Computed values

According to r²SCAN, B4OsRu (Pmm2, No. 25) (+1% (001) biaxial strain) has an average volume per atom of 9.2 A^3/atom.
At the PBE+D4 level, Ga4Al3PAs6 (R3m) (at 6 GPa) shows an average volume per atom of 21.0 A^3/atom.
At the rev-vdW-DF2 level, CGe2Sn9 (P3m1, No. 156) shows an average volume per atom of 32.0 A^3/atom.
At the PET-OMAD-S (machine-learned potential) level, LaN2Y (C2/m, No. 12) shows an average volume per atom of 16.3 A^3/atom.